Compound  Theory  log10(kf/s⁻¹) at 200 °C  log10(kf/s⁻¹) at 300 °C  log10(kf/s⁻¹) at 400 °C  log10 of the reverse reaction rate per site in s⁻¹ at unit coverages and 300 °C
CHCCHCHCO(a) → CHCCHCHC(a) + O(a) on the Ir(100) facet  harmonic transition-state theory on RPBE//rev-vdW-DF2  3.1  4.8  6.0  7.9